DFT results

[r2SCAN meta-GGA] α-tin(II) oxide, Y–Y defect pair (Y_Sn–Y_Sn), net charge +2 e (remark: such values missed their lab check, which had only other elements): initial-state Sn 3d binding-energy shift from the perfect crystal (one atom 1.7 Å from the defect's centre) = 0.27 eV, initial-state Sn 3d binding-energy shift from the perfect crystal (one atom 3.5 Å from the defect's centre) = 0.49 eV, initial-state Sn 3d binding-energy shift from the perfect crystal (one atom 3.9 Å from the defect's centre) = 0.43 eV, initial-state Sn 3d binding-energy shift from the perfect crystal (one atom 4.7 Å from the defect's centre) = 0.44 eV, initial-state Sn 3d binding-energy shift from the perfect crystal (one atom 5.5 Å from the defect's centre) = 0.40 eV